Task: estimate the HSE06 result for W replacing Hf (WHf) in monoclinic HfO2 (charge -1, spin 3/2, about C1 symmetry, nucleus: O with 2 Hf at 2.03 to 2.11 Å and 1 W at 2.11 Å, 2.11 Å from the atom with the most spin).
Answer: net p spin on the atom (in its PAW sphere) 0.012 electrons

Task: estimate the optB86b-vdW on r2SCAN geometries result for vacancy-assisted Co migration in HfN (Fm-3m, cubic) (occupying the N lattice site, associated with a missing N atom) (remark: not checked against measurements).
Answer: solute-vacancy binding energy (positive if they attract) 0.08 eV

Task: estimate the r2SCAN+rVV10 result for a surface Ge atom (bonded to 4 Ge; 1.4 Å below the surface's top heavy atom; one of 9 alike) of bare Ge(111), with adatoms and rest atoms (2×2) (remark: the real surface's full reconstruction is left out).
Answer: shortest bond length Ge-Ge 2.49 Å and longest bond length Ge-Ge 2.63 Å

Task: estimate the PBEsol ΔSCF on r2SCAN+rVV10 geometries result for a C atom (in C4F6, which has no bond to the surface; bonded to F and 2 C; one of 2 alike) of reacted octafluorocyclobutane (split into C4F6 (with no bond to the surface) and 2 × F (on Si)) on clean (010) face of orthorhombic NiSi (Pnma, shortest axis b) (coverage 0.89 × 10¹⁴ cm⁻²) (remark: its lab check passed, but had no case like this; the thin slab distorts; the surface is metastable, as it has a lower form; other products may be lower; a charge-transfer final state, so the main line may lie higher).
Answer: core-level C 1s binding energy (from the Fermi level, calibrated to one measured line) 287.43 eV

Q: What does r2SCAN give for O at the coherent interface of Ir(111) with Ru(0001) (one solute atom per 0.77 nm², matched at 1:1 surface cells, rotated by 0°, Ru strained by 0.5% and 0.5%) (remark: not checked against measurements; an idealized interface, with no sites tried inside the Ru; the conductor would break within itself first)?
A: The free-surface segregation energy from a substitutional site in bulk Ir (negative if bound) (solute on the Ir fracture surface) is -3.74 eV.

Q: What does ωB97M-V//ωB97X-D3(BJ) give for Rh(PF3)⁺ formation via neutral loss of CO from Rh(CO)(PF3)⁺ in the gas phase (remark: not checked against measurements; unsure, as CCSD(T) disagrees)?
A: The dissociation energy at 0 K is 1.41 eV.

Q: What does transition-state theory on optB88-vdW//r2SCAN+rVV10 (no better than guessing on published processes) give for the initial uptake of tetrakis(dimethylamido)zirconium after the inhibitor (dimethylamino)trimethylsilane (100 Pa; a full layer wherever it stays) on pair of bare Cu(111) and, as its reference, amorphous SiO2 with 4.1 OH/nm² (P_prec = 10 Pa) (remark: r2SCAN+rVV10 missed its lab check on sticking probabilities; first steps on ideal surfaces, not a film's selectivity; one patch of a glass that a learned potential made; the slab has a lower form; this approach missed its lab check on selectivity; uptake on Cu(111) may be too high; uptake on SiO2 may be too high)?
A: The log10 of the uptake rate on Cu(111) over that on SiO2 (150 °C) is 17.6 and the log10 of the uptake rate on Cu(111) over that on SiO2 (250 °C) is 16.1.

Q: What does PBEsol ΔSCF on r2SCAN+rVV10 geometries give for a C atom (bonded to 3 H and C) of intact adsorbed EtOH on bare amorphous InGaZnO4 (coverage 0.86 per nm²) (remark: not checked against measurements; one small patch, and a learned potential made the glass)?
A: The core-level C 1s binding-energy shift (relative to C bonded to 3 H and C in gaseous EtOH) is -0.03 eV.

Task: estimate the ωB97M-V/SMD//B3LYP-D4 result for the aqueous cleavage of the Ge-Si bond of Ge(OSiH3)3-SiH3 (a cluster model of SiGe under its native oxide) by HF2⁻ (3 further explicit waters, etchant at 1 mol/L, associative path) (remark: this method missed its lab check; B3LYP-D4 and ωB97M-V disagree, so the saddle may be misplaced; ωB97M-V's barriers for Ge and SiGe are far above those from measured etch rates).
Answer: Gibbs energy barrier at 25 °C (largest rise from the reactants or any minimum reached first) 164.7 kJ/mol, log10 of the Eyring rate per bond in s⁻¹ (25 °C, 1 mol/L of etchant) -16.1 and log10 of the second-order Eyring rate constant per bond in L mol⁻¹ s⁻¹ (25 °C, dilute limit) -16.1

Q: What does rev-vdW-DF2 give for an antiparallel bilayer of HfS2 on ZrS2 midway between AbC AcB and AbC BaC stacking (sites labeled bottom to top, uppercase for anions and lowercase for cations, strained to the same lattice parameter) (remark: not checked against measurements; sensitive to the choice of valence shells)?
A: The energy relative to AbC AcB stacking is 12.97 meV per unit cell and the interlayer spacing between the facing atomic planes is 3.087 Å.

Task: estimate the r2SCAN+rVV10//rev-vdW-DF2 result for bond scission in adsorbed MoO((CH3)3CN) yielding the adsorbates MoO and (CH3)3CN on the Mo(110) facet (remark: this method puts whole depositions too far uphill; a ligand is bound by another atom than usual).
Answer: reaction energy (each species adsorbed separately) 0.27 eV

Q: What does HSE06 give for the N–N complex (NO–NO) in beta-Ga2O3 (C2/m, monoclinic) (charge -1, spin 1/2, on the O site with 3 Ga at a mean 1.87 Å and the O site with 3 Ga at a mean 1.87 Å, about C2h symmetry, nucleus: O with 3 Ga at 1.82 to 1.94 Å, 3.07 Å from the atom with the most spin, mean of 4 alike) (remark: this charge is never the stable one)?
A: The isotropic ¹⁷O hyperfine coupling a is 1.11 MHz, the axial ¹⁷O hyperfine coupling b (A∥ = a + 2b) is 0.10 MHz, the quadrupole coupling eQVzz/h of ¹⁷O is 6.59 MHz, the field-gradient asymmetry η is 0.13 and the net spin on the atom (in its Voronoi cell) is -0.001 electrons.

Q: What does DD-PBE0 on HSE06 geometries give for Mo at a substitutional site (MoSi) in Si (charge 0, spin 1, about Td symmetry, nucleus: Si with 3 Si at 2.35 Å and 1 Mo at 2.45 Å, 2.45 Å from the atom with the most spin, mean of 4 alike) (remark: the isotropic part lacks core polarization)?
A: The isotropic ²⁹Si hyperfine coupling a is 30.2 MHz and the axial ²⁹Si hyperfine coupling b (A∥ = a + 2b) is 1.35 MHz.

Q: What does ωB97X-D3(BJ) give for gaseous GaH(OiPr) (name: hydrido(isopropoxo)gallium)?
A: The Ga-H distance (center to ligand) is 1.599 Å, the Ga-O distance is 1.795 Å and the H-Ga-O angle is 112 degrees.

Q: What does r2SCAN give for a Zn atom (neighbours O at 1.93, 1.94 and 2.00 Å; nearest metal Zn at 2.88 Å; 1.99 Å from the defect) at an O vacancy holding one H (charge 0; as H on metal; the missing O was bonded to 1 Ga and 3 Zn; nearest metals Ga at 1.7 Å, Zn at 2.0 Å, Zn at 2.0 Å, Zn at 2.2 Å and Zn at 3.1 Å) in amorphous Ga-Zn-O with Ga:Zn = 1:5 (remark: a learned potential made the glass; this form is never the stable one in HSE06)?
A: The net s spin on the atom (in its PAW sphere) is 0.022 electrons, the net p spin on the atom (in its PAW sphere) is 0.037 electrons and the net d spin on the atom (in its PAW sphere) is 0.016 electrons.

Task: estimate the rev-vdW-DF2 on r2SCAN+rVV10 geometries result for one He atom in hydrogenated amorphous silicon carbon nitride (SiCN:H) with 39 at.% H (model composition Si36N22C28H54) (site of lowest insertion energy in one supercell, nearest atom of the unperturbed glass 3.08 Å from its center, tightest contact He–H 3.09 Å) (remark: not checked against measurements; the glass is a bond-switching model).
Answer: solution energy (from the free gas, negative if bound) -0.05 eV

Q: What does LC-ωPBE-D3(BJ)/SMD//B3LYP-D4 give for Si–O bond cleavage in Si(OH)2F-OSiH3 (a cluster model of SiO2) by NH3 in aqueous solution (associative attack at 1 molar etchant, with 3 more water molecules included explicitly) (remark: this method missed its lab check)?
A: The Gibbs energy of the third intermediate relative to the separated reactants (adduct, 25 °C) is 78.0 kJ/mol, the Gibbs energy of the fourth transition state relative to the separated reactants (Si-O breaks, 25 °C) is 84.9 kJ/mol and the Gibbs energy of the product complex relative to the separated reactants (25 °C) is 27.4 kJ/mol.

Task: estimate the transition-state theory on ωB97M-V//PBE0-D3(BJ) result for the gas-phase reaction AsH2(vinyl) → AsH + C2H4 (remark: not checked against measurements; spin-contaminated; the products need a change of spin).
Answer: log10 of the high-pressure rate constant in s⁻¹ (200 °C) -7.0, log10 of the high-pressure rate constant in s⁻¹ (300 °C) -3.4 and log10 of the high-pressure rate constant in s⁻¹ (400 °C) -0.9

Q: What does HSE06 on r2SCAN geometries give for an In atom (bonded to 6 O; 3.97 Å from the defect) at an O vacancy (charge 0; the missing O was bonded to 3 Ga; nearest metals Ga at 1.4 Å, Ga at 1.5 Å, Ga at 2.3 Å, Ga at 2.7 Å and Ga at 3.4 Å) in amorphous In-Ga-O with In:Ga = 1:5 (remark: such values missed their lab check, which had only other elements; a learned potential made the glass; includes a lasting rearrangement of the glass)?
A: The quadrupole coupling C_Q of ¹¹⁵In is -163 MHz.

Q: What does r2SCAN-D4/SMD//B3LYP-D4 with no outer waters give for the aqueous conversion of [Cu(C2H3N)(H2O)5]²⁺ (octahedral, doublet, ligand bound by 1 N) to [Cu(C2H3N)(H2O)4]²⁺ (square pyramidal, doublet, ligand bound by 1 N) (balanced by liquid water; ligand, in any protonation state: acetonitrile) (remark: not checked against measurements)?
A: The standard Gibbs energy change at 25 °C is 5.4 kJ/mol.

Q: What does HSE06 give for Y on Al's site next to a vacancy of Al in wurtzite AlN (P63mc) (net spin 3 μB at charge 0 and 2 μB at charge -1) (remark: the spin is unsure)?
A: The mass-weighted displacement ΔQ between the charge states (0/-1) is 1.32 amu^½ Å and the largest displacement of an atom between the charge states (0/-1) is 0.15 Å.

Task: estimate the r2SCAN result for zinc- and titanium-codoped wurtzite AlN, with 8.33% and 8.33% of cation sites occupied, respectively (film orientation (0001), -2% biaxial strain, Al40Zn4Ti4N48 simulation cell, one quasi-random structure) (remark: not checked against measurements).
Answer: lattice constant a 3.078 Å and lattice constant c 5.062 Å

Q: What does PBE0-D3(BJ)//ωB97X-D3(BJ) give for gaseous Ni(O2CH)2 (name: bis(formato)nickel) (remark: the singlet is spin-contaminated, so the true gap may differ much; a ground state's spin is unsure)?
A: The electronic energy of the singlet relative to the triplet is 0.10 eV.

Q: What does DD-RSH-CAM give for Sn replacing Se (SnSe) in orthorhombic GeSe (remark: a charge may not be stable)?
A: The zero phonon line (hole capture at charge -1) is 0.81 eV, the relaxation energy (hole capture at charge -1) is 0.18 eV, the mean phonon energy (hole capture at charge -1) is 15 meV, the lower bound on the Huang Rhys factor (hole capture at charge -1) is 12.4, the classical barrier to nonradiative capture (hole capture at charge -1) is 0.53 eV and the emission peak if radiative (hole capture at charge -1) is 0.62 eV.